Simulation summary

Calculations on the gas-phase DEA pathway from SiF$_{2}$(SH) to the fragment anion SH⁻ and its neutral counterpart SiF$_{2}$ with PBE0-D3(BJ)//ωB97X-D3(BJ) (remark: not checked against measurements) yield a minimum energy thermochemically required for the reaction at 0 K of -0.24 eV.

With r²SCAN on HSE06 geometries, we obtain for an O monovacancy in baddeleyite (ZrO$_{2}$) (charge +1, spin 1/2, on the O site with 3 Zr at a mean 2.09 Å, about C1 symmetry, nucleus: O with 3 Zr at 2.04 to 2.19 Å, 3.78 Å from the atom with the most spin) (remark: in a test radical the isotropic part was over 25% off the all-electron value) a ¹⁷O hyperfine coupling (A$_{xx}$ + A$_{yy}$ + A$_{zz}$)/3 of -6.62 MHz and a ¹⁷O anisotropic HFCC A$_{aniso}$ (A∥ = A$_{iso}$ + 2A_aniso) of -1.64 MHz.

With PBEsol, we obtain for diffusion of La-site In via La vacancies in hexagonal La$_{2}$O$_{3}$ (path: the lowest for long-range travel within one plane, charge -3) (remark: a rival form or path lies close; not checked against measurements) a lowest principal value of the elastic dipole difference, saddle point minus orientation-averaged ground state (positive = expansive) of -8.0 eV, a middle principal value of the elastic dipole difference between the transition state and the orientational average of the ground state, positive for expansion of -2.7 eV and a largest principal value of the saddle-point elastic dipole tensor relative to the orientationally averaged ground-state dipole tensor (positive for lattice expansion) of 8.7 eV.

With r2SCAN, we obtain for wurtzite GaN alloyed with Ca and Ta at 16.7% and 8.33% of the cation sites, respectively (zero stress, one Ga$_{36}$Ca$_{8}$Ta$_{4}$N$_{48}$ special quasirandom structure (SQS), single-domain) (remark: not checked against measurements) a piezoelectric stress constant e33 of 0.95 C m⁻², a piezoelectric stress constant e31 of -0.42 C m⁻², a piezoelectric stress constant e15 of -0.29 C m⁻² and a thin-film piezoelectric stress constant e31,f (clamped) of -0.81 C m⁻².

With HSE06, we obtain for an Al dopant on a Si site in hafnon (HfSiO$_{4}$) (charge 0, spin 1/2, about Cs symmetry, nucleus: Si with 4 O at 1.62 to 1.63 Å, 3.29 Å from the atom with the most spin) (remark: a lower, rearranged state exists; the isotropic part lacks core polarization) a smallest-magnitude principal value of the ²⁹Si hyperfine tensor of 0.92 MHz, a ²⁹Si principal hyperfine coupling constant (intermediate in magnitude) of 1.79 MHz and a ²⁹Si principal hyperfine coupling constant of largest magnitude of 2.00 MHz.

With r2SCAN, we obtain for GaAs [F-43m] (under equibiaxial tensile strain in the (110) plane, relaxed along the normal) an initial biaxial modulus of 160 GPa.

Calculations on the N interstitial in quartz (SiO$_{2}$) [P3$_{2}$21] (spin-polarized, total moment 1 μB at charge state -2 and 0 μB at charge state -3, not the lowest-energy structure but a metastable one at charge state -3) with DD-r²SCAN (remark: one charge is never the lowest (negative U); an unsure charge correction; such values missed their lab check) yield an E$_{rel}$ (q = -2, from the q = -3 geometry) of 2.30 eV and an E$_{rel}$ (q = -3, from the q = -2 geometry) of 2.21 eV.

Calculations on InMe3 adsorbed on a free monolayer of MoS2 (adsorbed without dissociation, 0.72/nm²) with r²SCAN+rVV10 yield a slab deformation energy of 0.00 eV, an energy cost of distorting the adsorbate from its free geometry to its adsorbed geometry of 0.04 eV, an interaction energy of the deformed adsorbate and surface of -0.60 eV and a nonlocal correlation contribution to the adsorption energy (dispersion) of -0.36 eV.